With r2SCAN, we obtain for ZnGa5Al4 (I4) a Re ε_r at 633 nm wavelength of -48 and an imaginary relative permittivity (2nk) at 633 nm of 28.
Calculations on rhombohedral Rb2Ni3RhF12 (R-3m) with r²SCAN+U yield an average QTAIM charge of Rb of 0.94 e, an average QTAIM charge of Ni of 1.56 e, an average QTAIM charge of Rh of 1.83 e and an average QTAIM charge of F of -0.70 e.
With r²SCAN shifted to the HSE06 gap, we obtain for beta-OsP4 (P-1) a refractive index at 589 nm in a direction 22° from the b axis of 4.05, a refractive index n at 26° from [100] (λ = 589 nm) of 4.10 and a n (λ = 589 nm, E at 6° to c) of 4.27.
With r2SCAN, we obtain for Mn2Fe7 (P-3m1) a Mn atomic magnetic moment μ(Mn) of 3.51 Bohr magnetons.
With r2SCAN, we obtain for FeNi3Pt12 (P4/mmm) an electric field gradient V_zz at Fe of -0.48 ×10²¹ V/m² and an asymmetry parameter η of the Fe EFG tensor of 0.00.
Calculations on tetragonal Y2Rh5GaB2 (P4/mbm) with r2SCAN yield a ΔE_f of -0.87 eV/atom.
Calculations on orthorhombic Ag3CuF8 (C222) with r²SCAN+U yield a number of electrons in occupied 4d states per Ag atom of 9.3, a centre of gravity of the occupied Ag 4d states with respect to the top of the valence band of -2.48 eV, a number of electrons in occupied 3d states per Cu atom of 9.1, a centre of gravity of the occupied Cu 3d states with respect to the top of the valence band of -3.04 eV, a number of electrons in occupied 2p states per F atom of 5.6 and a centre of gravity of the occupied F 2p states with respect to the top of the valence band of -3.28 eV.
With r2SCAN, we obtain for orthorhombic La3Mg4Si4 (Immm) a wavelength of the reflectance dip of 620 nm and a R at the reflectance dip of 42 %.
Calculations on monoclinic C11H10CrO3 (P21/m) with HSE06 yield a computed minimum direct energy gap of 4.08 eV and a computed band-gap energy (incl. SOC) of 4.08 eV.
Calculations on tetragonal Sr2Pt4In3Ga (P-4m2) with r2SCAN yield a perceptual lightness L* of 83, a CIELAB a* (+ red, − green) of 0.00, a CIELAB yellow-blue coordinate b* of 11 and a C* of 11.
With r2SCAN, we obtain for trigonal Rb2NaRhH6 (P-3m1) an average QTAIM charge of Rb of 0.82 e, an average QTAIM charge of Na of 0.82 e, an average QTAIM charge of Rh of 0.13 e and an average QTAIM charge of H of -0.43 e.
With r²SCAN+U, we obtain for triclinic BaCoRuO5 (P-1) a Pugh's ductility index (B/G) of 1.63, a longitudinal acoustic velocity of 5.18 km/s, a transverse sound velocity of 3.01 km/s, an average speed of sound of 3.34 km/s, a Debye temp. of 423 K and a κ_L,min of 1.1 W m⁻¹ K⁻¹.
With r2SCAN, we obtain for AgAl6 (R-3m) an average QTAIM charge of Ag of -0.61 e and an average QTAIM charge of Al of 0.10 e.
With r2SCAN, we obtain for monoclinic RbK(O2)2 (C2/m) a conduction-band effective mass of 1.70 m_0.
With r2SCAN, we obtain for CuAu-ordered GaAlN2 (P-4m2) an average QTAIM charge of Ga of 1.63 e, an average QTAIM charge of Al of 2.48 e and an average QTAIM charge of N of -2.05 e.
Calculations on orthorhombic Li3MnN2 (Cmcm) with r2SCAN yield an intraband plasma frequency of 1.77 eV, a Fermi velocity v_F (rms) of 2.30 ×10⁵ m/s, a ρλ of 42.3 ×10⁻¹⁶ Ω m², an ω_p,min of 0.75 eV, a largest principal value of ω_p of 2.71 eV and a resistivity–mean free path product along the best axis of 21.8 ×10⁻¹⁶ Ω m².
With r²SCAN+rVV10, we obtain for orthorhombic Ba3GaS4Cl (Pnma) an electron effective mass along the b axis of 0.70 m_0, an effective mass of electrons along the crystallographic c axis of 0.76 m_0 and an electron effective mass along [100] of 0.78 m_0.
Calculations on orthorhombic PbMgF4 (Cmc21) with r2SCAN yield an electron effective mass m_n* (density of states) of 1.3 m_0, a N_c at room temperature of 3.7e+19 per cm³, an energy separation between the two lowest conduction bands of 0.00 eV, a hole mass of 5.8 m_0, a DOS effective mass m*_DOS (holes) of 15 m_0 and an effective density of states in the valence band at room temperature of 1.4e+21 per cm³.
Calculations on O1-NiO2 (P-3m1) with GW (G0W0@r²SCAN) yield a computed bandgap energy of 1.89 eV.
With r2SCAN, we obtain for monoclinic La3Ge2S8Cl (C2/c) an atomic volume of 24.8 Å^3/atom.
Calculations on monoclinic BaSrAs6 (Cm) with r²SCAN+rVV10 yield a Re ε_r at 633 nm wavelength of 15 and an imaginary relative permittivity (2nk) at 633 nm of 6.1.
With r2SCAN, we obtain for monoclinic LaMoB3 (P21/m) a stiffness coefficient c46 of -1.0 GPa.
Calculations on trigonal Sm2SiCl2 (P-3m1) with r²SCAN+rVV10 yield a ΔE_f of -1.86 eV/atom.
Calculations on trigonal FeSnIrO6 (P-31c) with r²SCAN+U yield a first-neighbor distance r(Ir–O) of 1.96 angstrom, a first-neighbor distance r(Fe–O) of 2.06 angstrom and a first-neighbor distance r(Sn–O) of 2.06 angstrom.
With r2SCAN, we obtain for tetragonal Hf2CoNiIr2Al2 (P-4m2) a stiffness coefficient c11 of 317 GPa, a stiffness coefficient c12 of 112 GPa, a stiffness coefficient c13 of 168 GPa, a stiffness coefficient c33 of 262 GPa, a stiffness coefficient c44 of 99.9 GPa and a stiffness coefficient c66 of 44.4 GPa.
Calculations on rhombohedral Mg2HfTi (R3m) with r2SCAN yield an unscreened Drude plasma energy of 3.05 eV, a lowest principal unscreened plasma frequency of 1.88 eV, a first (lowest) plasmon energy of 14.33 eV, a −ε′/ε″ (633 nm) of 0.42, a solar-weighted absorptance of an optically thick sample of 32 % and a VLT (10 nm film) of 15 %.
With r2SCAN, we obtain for SrLaB12 (P4/mmm) an intraband plasma frequency of 4.02 eV, a Fermi velocity v_F (rms) of 9.03 ×10⁵ m/s, a ρλ of 27.8 ×10⁻¹⁶ Ω m², an ω_p,min of 3.69 eV, a largest principal value of ω_p of 4.17 eV and a resistivity–mean free path product along the best axis of 25.8 ×10⁻¹⁶ Ω m².
Calculations on NbSeCl (R3m) with r²SCAN+rVV10 shifted to the HSE06 gap yield a computed absorption onset relative to the band gap of 0.48 eV, an E_onset (direct absorption, α = 10/μm) of 2.25 eV, an absorption coefficient at 589 nm from direct transitions of 5.1 per μm and an ideal solar conversion efficiency of a 0.5 micron thick PV cell without phonon-assisted absorption of 16.5 %.
With r2SCAN, we obtain for monoclinic Sc4Zr2C3S3 (C2/c) a first-neighbor distance r(Zr–C) of 2.29 angstrom, a first-neighbor distance r(Sc–C) of 2.35 angstrom and a first-neighbor distance r(Sc–S) of 2.64 angstrom.
With r2SCAN, we obtain for hexagonal Ti4C3As (P63/mmc) an interband contribution to ε_2 at 0.5 eV of 52, an interband contribution to ε_2 at 0.75 eV of 43, an interband contribution to ε_2 at 1 eV of 45, an interband contribution to ε_2 at 1.25 eV of 29, an interband contribution to ε_2 at 1.5 eV of 19 and an interband contribution to ε_2 at 2 eV of 17.
Calculations on orthorhombic ZrNbFe (Amm2) with r2SCAN yield a stiffness coefficient c11 of 193 GPa, a stiffness coefficient c12 of 96.3 GPa, a stiffness coefficient c13 of 102 GPa, a stiffness coefficient c22 of 202 GPa, a stiffness coefficient c23 of 105 GPa and a stiffness coefficient c33 of 178 GPa.
With r2SCAN, we obtain for monoclinic Ni5Cu2Ga2 (C2/m) a modulus of rigidity of 63.4 GPa, a Young's modulus E of 170 GPa, a Poisson's ratio (μ) of 0.34, a theoretical density of 9.12 g/cm3, a modulus of hydrostatic compression of 182 GPa and an A^U of 2.2.